First-principles data

Compound	Case	Theory	Remark	Result
the reaction SiCl4* → SiCl3* + Cl* on Si-terminated tetragonal MoSi2(112) precovered with 6.5 Br per nm²	1.24 nm² cell	RPBE//rev-vdW-DF2	the surface itself rearranges; the layer has a lower arrangement that the search missed; the layer rearranges into a higher form than its reference, and a lower one may exist; the reactant is unbound in this method, so this means little	ETS − EIS, with the adsorbed reactant as initial state 3.36 eV
SiH3Cl* → SiH3* + Cl* step on a NiSi(111) slab with Ni/Si termination and 0.6 iPr-dad per nm² already adsorbed	1.54 nm² cell, iPr-dad: 1,4-diisopropyl-1,4-diazabutadiene	rev-vdW-DF2	this method missed its lab check on clean surfaces' barriers; an adsorbed state may be short-lived; the saddle is mainly another motion than the bond's breaking; further bonds break past the saddle	ETS − EIS, with the adsorbed reactant as initial state 0.15 eV
the reaction MoO2F2* → MoO2F* + F* on Mo(110) precovered with 10.7 F per nm²	1.12 nm² cell	r²SCAN+rVV10//rev-vdW-DF2	the same calculation in rev-vdW-DF2 missed its lab check on clean surfaces' barriers; the layer rearranges into a higher form than its reference, and a lower one may exist; the layer has a lower arrangement that the search missed; the saddle has no imaginary mode on a rigid slab; an earlier saddle may be higher; the top lies below the separated reactants or products	ETS − EIS, with the adsorbed reactant as initial state -0.04 eV
the reaction cod* → cyclo[CH2CH2CHCHCH2CHCHCH]* + H* on Pt(111)	cod: 1,5-cyclooctadiene	optB88-vdW//rev-vdW-DF2	the same calculation in rev-vdW-DF2 missed its lab check	ETS − EIS, with the adsorbed reactant as initial state 0.68 eV; transition-state energy relative to the gas-phase reactant -1.47 eV